Calculations on CdSr4O5 in C2/m with DFT-r2SCAN yield a mean separation ⟨d⟩ between strontium and its 6 closest neighbors of 2.553 Å. With DFT-r2SCAN, we obtain for VAu3 in I4/mmm a DOS within ~0.4 eV of E_F of 0.671 states/eV per atom and a largest local spin magnetic moment μ_spin of 2.563 μ_B. With mBEEF, we obtain for a neutral O interstitial in LaZnF5 in C2/c (28-atom cell, from the pure elements) (remark: doubtful: it includes the strain energy of another functional's geometry) an E_f of 2.2 eV. Calculations on a (0 1 0)-oriented Cd3HgSeTe3 surface in Cm (film 11.3 angstroms in thickness) with DFT-PBEsol yield an electron affinity of 4.3 eV.